{"formula": "rubidium nickel fluoride (Rb2NiF4)", "sg": "I4/mmm, #139", "xc": "r²SCAN", "calculated density [g/cm³]": 4.44, "energy above the convex hull of competing phases [meV per atom]": -13, "crystal binding energy relative to isolated atoms [eV/atom]": 4.09}
{"formula": "rubidium iridium antimonide (RbIr4Sb2)", "sg": "Cmmm, #65", "xc": "r²SCAN+rVV10", "calculated density [g/cm³]": 11.60, "energy above the convex hull of competing phases [meV per atom]": 92, "crystal binding energy relative to isolated atoms [eV/atom]": 5.42, "DOS(E_F) [per eV per atom]": 0.77}
{"formula": "lithium yttrium fluoride (LiYF4)", "sg": "I41/a, #88", "xc": "r²SCAN", "calculated density [g/cm³]": 4.00, "energy above the convex hull of competing phases [meV per atom]": -10, "crystal binding energy relative to isolated atoms [eV/atom]": 5.59, "lab value": "density = 3.95 g/cm³ (scheelite, single crystal)"}
{"formula": "lead tin telluride (Pb4SnTe5)", "sg": "R-3m, #166", "xc": "r²SCAN+rVV10", "calculated density [g/cm³]": 7.81, "energy above the convex hull of competing phases [meV per atom]": 3, "crystal binding energy relative to isolated atoms [eV/atom]": 3.29}
{"formula": "delta-titanium(II) hydride", "xc": "GGA-PBE", "calculated density [g/cm³]": 3.83, "energy above the convex hull of competing phases [meV per atom]": -61, "crystal binding energy relative to isolated atoms [eV/atom]": 3.77, "DOS(E_F) [per eV per atom]": 0.70, "lab value": "density = 3.752 g/cm³ (fcc); TiH2 (phase not stated): cohesive energy = 3.59 eV per atom"}
{"formula": "barium magnesium silicide (BaMg2Si2)", "sg": "I4/mmm, #139", "xc": "r²SCAN", "calculated density [g/cm³]": 3.37, "crystal binding energy relative to isolated atoms [eV/atom]": 3.36, "DOS(E_F) [per eV per atom]": 0.15}
{"formula": "Sc2GeF8", "sg": "Imm2, #44", "xc": "r²SCAN+rVV10", "calculated density [g/cm³]": 3.18, "energy above the convex hull of competing phases [meV per atom]": 23, "crystal binding energy relative to isolated atoms [eV/atom]": 5.48}
{"formula": "potassium sodium palladium fluoride (KNaPdF4)", "sg": "Pmmm, #47", "xc": "r²SCAN+rVV10", "calculated density [g/cm³]": 3.77, "energy above the convex hull of competing phases [meV per atom]": 43, "crystal binding energy relative to isolated atoms [eV/atom]": 3.77}
{"formula": "indium zinc sulfide (ZnIn2S4)", "sg": "Cm, #8", "xc": "GGA-PBE", "calculated density [g/cm³]": 4.25, "energy above the convex hull of competing phases [meV per atom]": 65, "crystal binding energy relative to isolated atoms [eV/atom]": 3.14, "lab value": "ZnIn2S4 ((III)a layered polytype, R3m): density = 4.38 g/cm³"}
{"formula": "MnPdF6", "sg": "R-3", "xc": "r²SCAN+U", "calculated density [g/cm³]": 4.62, "energy above the convex hull of competing phases [meV per atom]": -12}
{"formula": "zirconium(II) bromide (ZrBr2)", "sg": "R3m, #160", "xc": "optB86b-vdW", "calculated density [g/cm³]": 5.62, "energy above the convex hull of competing phases [meV per atom]": -79, "lab value": "ZrBr2 (phase not stated): density = 5 g/cm³"}
{"formula": "titanium carbide (Ti2C3)", "sg": "I-43d, #220", "xc": "GGA-PBE", "calculated density [g/cm³]": 4.61, "energy above the convex hull of competing phases [meV per atom]": 531, "crystal binding energy relative to isolated atoms [eV/atom]": 6.96, "DOS(E_F) [per eV per atom]": 0.52}
{"formula": "thallium copper sulfide (TlCuS)", "sg": "P4/nmm, #129", "xc": "r²SCAN+rVV10", "calculated density [g/cm³]": 8.11, "crystal binding energy relative to isolated atoms [eV/atom]": 3.52}
{"formula": "zinc nickel oxide (ZnNi2O4)", "sg": "P4122, #91", "xc": "r²SCAN+U", "calculated density [g/cm³]": 5.95, "energy above the convex hull of competing phases [meV per atom]": 7}
{"formula": "niobium rhenium oxide (NbReO6)", "sg": "P4mm, #99", "xc": "r²SCAN+rVV10", "calculated density [g/cm³]": 5.47, "energy above the convex hull of competing phases [meV per atom]": 23, "crystal binding energy relative to isolated atoms [eV/atom]": 6.17}
{"formula": "thallium lanthanum telluride (TlLaTe2)", "sg": "P4/mmm, #123", "xc": "r²SCAN+rVV10", "calculated density [g/cm³]": 7.61, "energy above the convex hull of competing phases [meV per atom]": 125, "crystal binding energy relative to isolated atoms [eV/atom]": 4.09, "DOS(E_F) [per eV per atom]": 0.09}